AlIn$_{2}$As$_{2}$Sb in Imm2, No. 44, -2% strain applied along the [001] axis by PBE+D3 (remark: doubtful: the gap is so narrow that the bands may be crossed or inverted) -> theoretical bandgap 0.1 eV
Sb3AsSe3 in R3m, +2.4% uniaxial strain along [1-100], other dimensions held by r²SCAN+rVV10 -> theoretical bandgap 1.4 eV